Simulation summary

clean diamond (001) 2x1, neutral P atom on C's site, 1.01 nm² surface cell by r2SCAN+rVV10 (remark: this method missed its lab check; a carrier lies partly on the slab's underside; its electronic state is in doubt; the reference's carrier lies at the surface, so it depends on that one's depth) => third-layer segregation energy between the dimer rows, referenced to the ninth layer, negative if favourable -2.56 eV, energy change on moving the atom from the ninth to the fourth layer, between dimer rows -1.75 eV, segregation energy from layer 9 to layer 4 (beneath a dimer row), negative if favorable -0.06 eV, ΔE(9→6), negative when favorable -0.42 eV